DFT results

## R-3m KLaTe2(01-12) on Pm-3m BaSnO3(110)
r²SCAN+rVV10 with HSE06 band edges results
valence band offset E_v(KLaTe2) − E_v(BaSnO3): 3.19 eV
conduction band offset E_c(KLaTe2) − E_c(BaSnO3): 2.56 eV

## tetragonal TbPO4(110)/tetragonal SnF4(001) heterostructure
r²SCAN+rVV10 with HSE06 band edges results
remark: 4f levels left out
valence band offset E_v(TbPO4) − E_v(SnF4): 2.03 eV
conduction band offset E_c(TbPO4) − E_c(SnF4): 4.39 eV